Formula  Symmetry  System  Functional  Remark  E_surf [J m⁻²]
BaCaMoF7  P21/c  (001) surface  r2SCAN+U  -  0.5
La16Pd15GeSb32  I-42m  (110) surface  r2SCAN+rVV10  -  1.0
BaY2S4  Pnma  (100) surface  r2SCAN+rVV10  -  0.8
Te3Se(20-3)  C2/m  -  r2SCAN+rVV10  -  0.3
Ag7CuGa8Se8S8(-111)  P1  -  r2SCAN  -  0.4
ordered Na0.5Li0.5W2O6(111)  Amm2  -  r2SCAN  perhaps lowered by a distortion  1.0
Sc5Te3  Pnma  (011) surface  r2SCAN  -  0.7
CuCd8Sb15(11-1)  P1  -  r2SCAN+rVV10  may be polar  0.5
LaAg(110)  Pm-3m  -  LDA  -  0.9
Gd2PdAl3(101)  P21/m  -  r2SCAN  -  1.1
CaMoO3(010)  Pnma  -  r2SCAN+U+rVV10  -  1.5
Ca3Fe4V6O24  P-1  (010) surface  r2SCAN+U  -  0.6
Sr3Sn4Sb(110)  I4/mcm  -  r2SCAN+rVV10  -  0.7
Mg7Cd24ZnTe32(100)  Fmm2  -  r2SCAN  -  0.3
Na5ICl4  R-3m  (10-14) surface  r2SCAN  -  0.2
CuIn3Sb2Te2(001)  P-4m2  -  r2SCAN  -  0.2
K3V3O8(0001)  P-3m1  -  r2SCAN+rVV10  may be polar  0.7
TaGe2(210)  Pnma  -  r2SCAN  perhaps lowered by a distortion  1.5
B2 ZrZn(210)  -  -  LDA  -  2.1
spinel MnRh2O4(211)  -  -  r2SCAN+U  may be polar  1.8
MgZr8(100)  Cmcm  -  r2SCAN  -  1.6
Rh2PtSn4(510)  C2/m  -  r2SCAN  -  1.1
Cu3Au-type TiIr3(111)  -  -  r2SCAN  -  2.7
Zr2Zn(110)  I4/mmm  -  r2SCAN  -  1.7